First-principles data

[r2SCAN] rhombohedral Ag4MgO6 [#166]: energy offset between the first and second valence bands = 0.00 eV
[r2SCAN] monoclinic B2Ba2KNaO6 [#12]: energy offset between the first and second valence bands = 0.11 eV
[r2SCAN] tetragonal Li2NbS4Tl [#121]: energy offset between the first and second valence bands = 0.69 eV
[r2SCAN+rVV10] Cs2KNaSe2 [Ibam]: energy offset between the first and second valence bands = 0.00 eV
[r2SCAN] SrSc2S4 [Cmcm]: energy offset between the first and second valence bands = 0.00 eV
[r2SCAN] La3Y5O12 [P1]: energy offset between the first and second valence bands = 0.02 eV
[r2SCAN] orthorhombic AgCsF4Rb2 [#63]: energy offset between the first and second valence bands = 0.00 eV
[r2SCAN] monoclinic FrLi3S2 [#12]: energy offset between the first and second valence bands = 0.06 eV
[r2SCAN+rVV10] tetragonal CdSb2 [#96]: energy offset between the first and second valence bands = 0.00 eV
[r2SCAN] orthorhombic strontium hydroxide fluoride (Sr(OH)F) [#31]: energy offset between the first and second valence bands = 0.00 eV
[r2SCAN] SrAs2O6 [P-31m]: energy offset between the first and second valence bands = 0.01 eV
[r2SCAN] hexagonal La2O9Si3 [#176]: energy offset between the first and second valence bands = 0.12 eV
[r2SCAN] monoclinic F2KO2V [#11]: energy offset between the first and second valence bands = 0.29 eV
[r2SCAN+rVV10] C10H12IN5O3 [P21]: energy offset between the first and second valence bands = 0.03 eV
[r2SCAN+rVV10] monoclinic Cl10O7Si6 [#11]: energy offset between the first and second valence bands = 0.00 eV
[r2SCAN] rhombohedral H4Pr2S [#166]: energy offset between the first and second valence bands = 1.56 eV
[r2SCAN+rVV10] trigonal Br6GeRbTb [#149]: energy offset between the first and second valence bands = 0.90 eV
[r2SCAN+rVV10] tetragonal NbP2Se8 [#118]: energy offset between the first and second valence bands = 0.00 eV
[r2SCAN] rhombohedral caesium hexafluoroantimonate (CsSbF6) [#166]: energy offset between the first and second valence bands = 0.10 eV
[r2SCAN] LiCuO [I4/mmm]: energy offset between the first and second valence bands = 0.48 eV
[r2SCAN+rVV10] trigonal Mo2SSe3 [#156]: energy offset between the first and second valence bands = 0.37 eV
[r2SCAN] tetragonal magnesium monoxide (MgO) [#136]: energy offset between the first and second valence bands = 0.00 eV
[r2SCAN] triclinic Al3Ba3N5 [#2]: energy offset between the first and second valence bands = 0.06 eV
[r2SCAN] tetragonal Al4CuGaSe8 [#111]: energy offset between the first and second valence bands = 0.00 eV
[r2SCAN+rVV10] monoclinic KRbS2SeV [#12]: energy offset between the first and second valence bands = 1.08 eV
[r2SCAN+rVV10] monoclinic Cl6K3Tl [#14]: energy offset between the first and second valence bands = 0.00 eV
[r2SCAN] tetragonal O5Ra3Si [#140]: energy offset between the first and second valence bands = 0.00 eV
[r2SCAN] orthorhombic C3Ca3Cl2 [#63]: energy offset between the first and second valence bands = 0.00 eV
[r2SCAN] orthorhombic CaMg2N4W [#31]: energy offset between the first and second valence bands = 0.00 eV
[r2SCAN+rVV10] monoclinic As2Rb2S6U [#12]: energy offset between the first and second valence bands = 0.30 eV
[r2SCAN] rhombohedral MgO6PbTl2 [#146]: energy offset between the first and second valence bands = 0.00 eV
[r2SCAN+rVV10] Rb3TbY2Te6 [C2/m]: energy offset between the first and second valence bands = 0.00 eV